DFT results

At the DFT (PBEsol) level, intergranular fluorine diffusion along the Σ3(111)[1-10] symmetrical tilt boundary in fcc iridium (remark: the same calculation in r2SCAN missed its lab check) shows a vacancy-mediated migration barrier of substitutional F on Ir sites along [1-10], as an F–vacancy pair of 2.50 eV, a vacancy-mediated migration barrier of substitutional F on Ir sites along [11-2], as an F–vacancy pair of 2.50 eV, an interstitial F migration energy along [1-10] of 1.12 eV and an interstitial F migration energy along [11-2] of 1.12 eV.